At the HSE06 level, BeWO4 (P63mc) shows a theoretical band-gap energy of 6.41 eV.

At the HSE06 level, Yb(OH)Cl (P6_3mc, no. 186) shows a theoretical band-gap energy of 2.37 eV.

According to HSE06, Li2Ba2SrCaSi2N6 (C2/c, no. 15) has a theoretical band-gap energy of 2.74 eV.

At the HSE06 level, TiB3O6 (P63/m) shows a theoretical band-gap energy of 2.98 eV.

According to HSE06+D3, BeGaPSe (R3m, no. 160) has a theoretical band-gap energy of 2.27 eV.

At the HSE06 level, NaBiNiTeO6 (R3, no. 146) shows a theoretical band-gap energy of 3.85 eV.

At the r2SCANh level, Rb31RaAcTi7O32 (P1, no. 1) shows a theoretical band-gap energy of 3.05 eV.

At the vdW-DF3-opt2 level, diboron trisulfide (B2S3) (P-6c2, no. 188) shows a theoretical band-gap energy of 1.17 eV. In experiments on B2S3 (phase not stated), the band gap is 3.7 eV.

At the HSE06 level, Sr2Nb2O7 (P41212) shows a theoretical band-gap energy of 2.32 eV. When Sr2Nb2O7 (phase not stated) is measured, the band gap is 3.9 eV (indirect, with tail to 3.4 eV, photoelectrolysis quantum efficiency).

According to G0W0 with spin-orbit coupling, anglesite (lead(II) sulfate) (Pnma, no. 62) has a theoretical band-gap energy of 6.14 eV.

At the r²SCAN level, Y5HfAl3Si6 (Imm2, no. 44) shows a theoretical band-gap energy of 0.00 eV.

At the r²SCAN level, Ba2VN3 (Cmce, no. 64) shows a theoretical band-gap energy of 1.78 eV.

At the HSEsol level, In2TeS2 (I4_1md, no. 109) shows a theoretical band-gap energy of 2.48 eV.

At the HSE06 level, KAgGeF6 (P312, no. 149) shows a theoretical band-gap energy of 5.01 eV.

At the HSE06 level, CaLu2HfSe6 (C2) shows a theoretical band-gap energy of 1.81 eV.

At the HSE06 level, Sc2CS (P63/mmc) shows a theoretical band-gap energy of 0.39 eV.

According to HSE06, Ag3BiS3 (R3c, no. 161) has a theoretical band-gap energy of 1.82 eV.

At the HSE06 level, MgHfSe3 (P6_322, no. 182) shows a theoretical band-gap energy of 1.40 eV.

According to r²SCAN, Sr2NiPdB2N2 (P-4m2, no. 115) has a theoretical band-gap energy of 0.00 eV.

At the HSE06 level, LiVMoO6 (C2/m) shows a theoretical band-gap energy of 4.13 eV.

At the HSE06 level, selenium(IV) oxide (SeO2) (Ama2, no. 40) shows a theoretical band-gap energy of 4.99 eV.

At the r²SCAN level, cubic perovskite RbPaO3 shows a theoretical band-gap energy of 3.38 eV.

According to HSE06, Hf2CI2 (P-3m1, no. 164) has a theoretical band-gap energy of 0.00 eV.

According to HSE06, Li6MgTe4 (Cmcm, no. 63) has a theoretical band-gap energy of 3.24 eV.